Within the study of doping limits (r2SCAN, against HSE06's band edges), AgZnInSe3 [Cm] is found to have an n-type pinning energy below the CBM of -0.15 eV and an EF − EV at the p-type doping limit of 0.05 eV. tetragonal N₂Sr₂Zn [I4/mmm] was studied in the study of doping limits (r2SCAN+rVV10, against HSE06's band edges), where its n-type pinning energy below the CBM equals -0.91 eV, its EF − EV at the p-type doping limit equals 0.55 eV and its lower of the two doping limits, each measured into the gap from its band edge equals -0.91 eV. Within the study of doping limits (r2SCAN+rVV10, against HSE06's band edges), tetragonal Ag₂AlInSe₄ [I4̄] is found to have an n-type pinning energy below the CBM of 0.34 eV and an EF − EV at the p-type doping limit of 0.10 eV. trigonal GeS₇Sb₄ [P3̄m1] was studied in the study of doping limits (r2SCAN+rVV10, against HSE06's band edges), where its n-type pinning energy below the CBM equals 0.65 eV and its EF − EV at the p-type doping limit equals 0.68 eV.